Q: What does r2SCAN give for Nb6AgAu3 in Amm2?
A: The formation enthalpy is -0.13 eV per atom.

Task: estimate the r2SCAN result for FeGe₂Mg₆ in P-62m (-1.5% biaxial strain in the (11-20) plane).
Answer: ε⊥ (normal to the (11-20) plane) 0.902 %

Task: estimate the evGW@r2SCAN result for Ba₃NbO₉SrTa in P3m1.
Answer: calculated direct band gap 5.615 eV

Q: What does LDA give for MoSe3 in P6322 (remark: doubtful: the cell's symmetry or starting geometry may have kept it from a lower structure)?
A: The calculated band-gap energy is 0.00 eV.

Q: What does vdW-DF give for PbReF6 in R-3 (remark: doubtful)?
A: The hole eff. mass (directional harmonic avg.) is 2.901 m_0.

Q: What does AM05 give for PtMn in P4/mmm (+2% biaxial strain in the (100) plane)?
A: The net spin moment is 0.00 μ_B/atom.

Task: estimate the r2SCAN result for Ag₂Cu₂Ru₃ in I4mm.
Answer: calculated band-gap energy 0.00 eV

Q: What does LDA give for NbSiSe in P4/nmm?
A: The average DOS within approximately ±0.2 eV of the Fermi level is 0.446 states/eV per atom.

Task: estimate the MACE-MPA-0 (machine-learned potential) result for CHfN₂Ti₃ in P1 (-0.8% uniaxial strain along [100]).
Answer: E(ε) − E(0) 0.620 meV atom⁻¹ and uniaxial stress (tension positive) -2.117 GPa

Q: What does SevenNet-l3i5 (machine-learned potential) give for rhombohedral perovskite CuLaO₃ (-3% uniaxial strain along [0001], other dimensions held)?
A: The E(ε) − E(0) is 8.404 meV atom⁻¹ and the uniaxial stress (tension positive) is -7.837 GPa.

Task: estimate the vdW-DF3-opt1 result for AuFPbSe in P4/nmm.
Answer: compression modulus 73 GPa

Q: What does OFR2 give for CLaOs₂Zn₂ in P4/mmm?
A: The formation enthalpy is -0.22 eV per atom.

Task: estimate the r2SCAN result for ordered Mg₀.₈Hg₀.₂S₀.₈Te₀.₂ in Cm.
Answer: hole eff. mass (directional harmonic avg.) 0.530 m_0

Task: estimate the r2SCAN result for ordered Si₀.₃Ge₀.₇ in I-4m2.
Answer: formation enthalpy 0.01 eV per atom

Q: What does PBEsol give for ordered Pd₅Se₀.₅S₃.₅ in P1 (+1% uniaxial strain along [010])?
A: The cell volume per atom is 16.6 A^3/atom.

Q: What does MACE-MPA-0+D3(BJ) (machine-learned potential) give for CsNaS₂Zn in C2/c (-1.5% uniaxial strain along [100])?
A: The cell volume per atom is 25.8 A^3/atom.

Q: What does PET-OMat-S (machine-learned potential) give for Nb2WCo4Ag in Pmmm (+3% uniaxial strain along [100])?
A: The E(ε) − E(0) is 4.065 meV atom⁻¹ and the uniaxial stress (tension positive) is 3.128 GPa.

Task: estimate the PBEsol result for Co3PdPt2 in Amm2.
Answer: theoretical density 14.47 g/cm³, mean nearest-neighbour (NN) spacing 2.569 Å, a-axis length 4.246 Å, lattice parameter b 2.663 Å, lattice parameter c 13.66 Å and Pt-site bond length averaged over the 12 nearest neighbours 2.634 Å

Task: estimate the HSE06 result for Sc3TiO in Pm-3m (on the lattice of Sc3SnO).
Answer: calculated band-gap energy 0.00 eV

Task: estimate the HISS result for Fe2WCSn in P4/mmm (-1% biaxial strain in the (001) plane).
Answer: average DOS within approximately ±0.2 eV of the Fermi level 0.198 states/eV per atom, spin polarisation of the electronic states near the Fermi level -71.24 % and largest atomic spin magnetic moment 2.512 μB

Task: estimate the r2SCAN result for Fe₃Nb₂Pt₃ in Pmmm.
Answer: net spin moment 0.50 μ_B/atom

Task: estimate the BLYP+D3 result for C₄H₈N₁₀O₈ in P-1 (remark: doubtful).
Answer: hole eff. mass (directional harmonic avg.) 3.734 m_0

Task: estimate the r2SCAN result for ordered Mg₀.₂₅Cd₀.₅Zn₀.₂₅Te in Pmm2.
Answer: cell volume per atom 33.1 A^3/atom

Task: estimate the PET-OMat-S (machine-learned potential) result for HgPbSe₂ in P4/mmm.
Answer: frequency of the lowest Γ-point optical mode (negative values denote imaginary frequencies) -94.66 cm⁻¹

Q: What does HSE06 give for Co₂Fe₃Mn₂ in Cm?
A: The average DOS within approximately ±0.2 eV of the Fermi level is 0.275 states/eV per atom, the spin polarisation of the electronic states near the Fermi level is -31.42 % and the largest atomic spin magnetic moment is 3.579 μB.

Task: estimate the PBEsol result for Ba₃Mn₂O₇ in Imm2.
Answer: formation enthalpy -2.41 eV per atom

Q: What does MACE-MPA-0 (machine-learned potential) give for CN₂NbW₂ in Amm2 (-3% uniaxial strain along [100], other dimensions held)?
A: The E(ε) − E(0) is 22.13 meV atom⁻¹ and the uniaxial stress (tension positive) is -23.68 GPa.

Task: estimate the SevenNet-l3i5 (machine-learned potential) result for AuGeTm in P6₃mc.
Answer: formation enthalpy -0.81 eV per atom

Q: What does TASK give for GeMnSe₄ in C2/m (spins ferromagnetic)?
A: The net spin moment is 0.47 μ_B/atom.

As measured, MnS (wurtzite, P63mc) at ambient pressure has an ordered moment of 5 μB (for Mn).
Task: estimate the PBEsol+SOC result for γ-manganese(II) sulfide (at 0.5 GPa) (remark: not the ground state).
Answer: average DOS within approximately ±0.2 eV of the Fermi level 0.509 states/eV per atom, largest atomic spin magnetic moment 4.259 μB and maximum absolute local orbital moment 0.004 μB

Task: estimate the RPA@r2SCAN result for GeNiPtSi in P4mm.
Answer: formation enthalpy -0.29 eV per atom

Task: estimate the PET-OMat-S (machine-learned potential) result for PdSnU in P6/mmm.
Answer: G_VRH 21.21 GPa, Hill-averaged Young's modulus 58.72 GPa, total energy with respect to the P63/mmc structure 183.2 meV atom⁻¹, isotropic Poisson ratio (VRH) 0.385, longitudinal sound velocity vl (polycrystalline) 3.037 km s⁻¹ and shear sound speed (polycrystalline) 1.315 km s⁻¹